{"formula": "monoclinic hafnium oxide", "case": "defect pair of hydrogen in an interstitial position and substitutional strontium on the hafnium site (H_i–Sr_Hf), charge 0, spin 1/2, about C1 symmetry, nucleus: Hf with 7 O at 2.02 to 2.44 Å, 2.03 Å from the atom with the most spin", "xc": "HSE", "remark": "this charge is never the stable one; the isotropic part lacks core polarization", "¹⁷⁷Hf A-tensor eigenvalue of smallest magnitude [MHz]": -22.9, "principal component of A(¹⁷⁷Hf) with the second-largest magnitude [MHz]": -23.8, "principal component of A(¹⁷⁷Hf) with the largest absolute value [MHz]": -26.1}